Simulation summary

According to r2SCAN+rVV10//rev-vdW-DF2, cyclo[CH(O)CHCHCHCHCH]_ad + O_ad → cyclo[CCHCH(O)CHCHCH]_ad + OH_ad on the (0001) surface of Ru (remark: the same calculation in rev-vdW-DF2 missed its lab check) has an activation energy relative to the separately adsorbed reactants of 1.88 eV.
At the r2SCAN+rVV10//rev-vdW-DF2 level, cyclo[C(CH2CH3)(O)CCHCHCHCH]_ad + O_ad → cyclo[C(CH2CH3)(O)CCCHCHCH]_ad + OH_ad on the (321) surface of Mo (remark: the same calculation in rev-vdW-DF2 missed its lab check) shows an activation energy relative to the separately adsorbed reactants of 1.36 eV.